DFT results

PBE+U run on Mn3InGaO6 (space group Cm) finished: heat of formation = -2.0 eV atom⁻¹
LAK run on LiAg2PS4 (space group I-42m, #121) (remark: doubtful: it includes the strain energy of another functional's geometry) finished: heat of formation = -0.6 eV atom⁻¹
PET-OMAD-S (machine-learned potential) run on Rb2Au2Ti2PN3 (space group Fmm2, #42) finished: heat of formation = -0.4 eV atom⁻¹
GGA-PBE run on BaPbZrRuO6 (space group P4mm, #99) finished: heat of formation = -2.1 eV atom⁻¹